m-hafnium(IV) oxide, carbon substitutional on oxygen, on the O site with 3 Hf neighbours at a mean 2.08 Å, net spin 0 μB at charge +4 and 1 μB at charge +3, in a metastable form at charge +3; DD-r²SCAN (remark: it has rearranged away from the named sites; such values missed their lab check); emission linewidth at 0 K for electron capture by the +4 charge state: 0.50 eV